CuS [P42/mmc] | r²SCAN | mean density of states in a window of roughly ±0.2 eV centred on E_F: 0.385 states/eV per atom | mean carrier speed at the Fermi energy: 6.324 10⁵ m/s
In4As3Sb [Amm2] | PBEsol (remark: doubtful) | polycrystalline shear modulus in the Voigt-Reuss-Hill approximation: 23.88 GPa | Hill-averaged Young's modulus: 62.05 GPa | Poisson's ratio ν_H in the Hill approximation: 0.299 | calculated Vickers hardness (empirical relation): 3.606 GPa | longitudinal wave speed c_L in a polycrystal: 3.853 km s⁻¹ | isotropic aggregate V_S: 2.064 km s⁻¹
Ga3Al3P2As4 [P3m1], +2.25% shear strain between [1-100] and [0001] | optB88-vdW | harmonic mean of the directional hole effective masses: 0.199 m_e
Fe2Co7Ni [P3m1] | MEAM (force field) | C44: 74.96 GPa | Poisson's ratio ν_H in the Hill approximation: 0.321 | longitudinal wave speed c_L in a polycrystal: 6.029 km s⁻¹ | isotropic aggregate V_S: 3.097 km s⁻¹ | Debye temperature from elastic wave velocities: 461.8 K
InBi [P4/nmm] | revPBE | mean density of states in a window of roughly ±0.4 eV centred on E_F: 0.337 states/eV per atom
Re3MoO12 [Im-3m] | PBE (remark: doubtful) | mean density of states in a window of roughly ±0.4 eV centred on E_F: 0.189 states/eV per atom
Sn3S5Se [P3m1], +2% uniaxial strain along [11-20], other dimensions held | PBE+D3(BJ) | harmonic mean of the directional hole effective masses: 0.555 m_e | elastic strain energy: 3.219 meV/atom | σ_uniaxial (tensile > 0): 2.254 GPa
Ga4AlAs5 [I-4m2] | GFN1-xTB (tight binding) | lowest Γ-point phonon frequency excluding acoustic modes (imaginary reported as negative): 49.17 cm^-1
KYPb2O6 [I-42m] | MACE-MPA-0+D3(BJ) (machine-learned potential) | volume per atom: 14.6 Å³ per atom
Ge2Si [P3m1] | PBEsol | polycrystalline shear modulus in the Voigt-Reuss-Hill approximation: 51.96 GPa | Hill-averaged Young's modulus: 125.5 GPa | C11: 148.0 GPa | C12: 38.02 GPa | C13: 29.35 GPa
21R-SiC | rev-vdW-DF2 | E_f: -0.26 eV per atom; vs observed: SiC (cubic, F-43m): formation enthalpy = -65 kJ/mol
SnSi3O8 [C2/m], +4.5% shear strain between [100] and [010] | HSE06@PBE | calculated direct band gap: 4.983 eV
face-centered cubic Pt, -1.2% biaxial strain in the (111) plane | MEAM (force field) | elastic strain energy: 4.904 meV/atom | average of the two in-plane principal stresses (tension taken as positive): -4.465 GPa
W3NbS8 [P-6m2], +1.5% biaxial strain in the (0001) plane | GFN1-xTB (tight binding) | volume per atom: 17.4 Å³ per atom
HfSiO4 [P-6m2], -4.5% biaxial strain in the (0001) plane | HSE06@PBE | calculated band-gap energy: 5.99 eV; vs observed: unstrained HfSiO4 (amorphous): band gap = 6.0 eV
Ge13Sn3 [Cm] | GFN1-xTB (tight binding) | volume per atom: 25.6 Å³ per atom
Sn6C5Ge [P3m1], at 2 GPa | PBE+D3 | volume per atom: 17.9 Å³ per atom
Ga2TeSe [P-6m2], -2% biaxial strain in the (0001) plane | PBE+D3(BJ) | ε_⊥ (normal to the (0001) plane): 1.127 %
c-ZrO2 | LDA | electron effective mass: 0.75 m_e
Y2TlP3 [P-6m2] | PBEsol | E_f: -0.78 eV per atom
W2S3Se [Pm] | GFN1-xTB (tight binding) | calculated direct band gap: 1.970 eV
NaPb2O6I [Fm-3m] | HSE06@PBE | calculated band-gap energy: 4.22 eV
HfWTi2Si4 [Pm], -3% biaxial strain in the (001) plane | PBEsol | longest Hf–neighbour distance in the first coordination sphere: 2.786 Å | ε_⊥ (normal to the (001) plane): 3.344 %
Cu2AlGaO4 [P312] | revPBE (remark: doubtful: it includes the strain energy of another functional's geometry) | E_f: -1.50 eV per atom
AgCuCl2 [R3m], at 3 GPa | revPBE | calculated band-gap energy: 0.48 eV
Cs2Ni3HfF12 [R-3m] | r²SCAN | largest single-site spin moment (m_max): 1.770 μB
Mg2CdZn3O6 [P3m1], -1.2% biaxial strain in the (11-20) plane | PBEsol | harmonic mean of the directional hole effective masses: 1.129 m_e | elastic strain energy: 2.781 meV/atom | average of the two in-plane principal stresses (tension taken as positive): -3.697 GPa
AgNO3 [R-3c] | HSE06@PBE | calculated band-gap energy: 3.18 eV
gamma-CuCl, started as R3m | RPBE | polycrystalline shear modulus in the Voigt-Reuss-Hill approximation: 10.59 GPa | Hill-averaged Young's modulus: 29.09 GPa | relative energy vs. the wurtzite polymorph: -1.35 meV/atom | Poisson's ratio ν_H in the Hill approximation: 0.373 | longitudinal wave speed c_L in a polycrystal: 3.693 km s⁻¹; vs observed: shear modulus = 8.9 GPa, Young's modulus = 24.8 GPa, Poisson's ratio = 0.396 (zincblende, Hill average from single-crystal stiffnesses, ultrasonic pulse), longitudinal speed of sound = 3.512 km/s (zincblende, Hill average from single-crystal stiffnesses, ultrasonic pulse)
GaAl6N7 [R3m] | r²SCAN | calculated direct band gap: 3.824 eV
InAlN2 [R-3m] | PBEsol | mass per unit volume: 6.762 g/cm³ | mean distance to the closest neighbouring atom: 2.139 Å | lattice parameter a: 3.076 Å | c: 15.27 Å | average distance from the In site to its 6 nearest neighbors: 2.288 Å
Mn5Cu3 [I4/mmm] | PBEsol (remark: not the ground state; doubtful) | E_f: 0.23 eV per atom